{"formula": "In2TeCl", "sg": "Pmmn", "xc": "r²SCAN+rVV10", "5s-projected electron count per In site in the occupied bands": 1.7, "occupied In 5s band center relative to the Fermi level [eV]": -3.97, "5p-projected electron count per In site in the occupied bands": 1.2, "5s-projected electron count per Te site in the occupied bands": 1.7, "occupied Te 5s band center relative to the Fermi level [eV]": -11.51, "5p-projected electron count per Te site in the occupied bands": 4.3}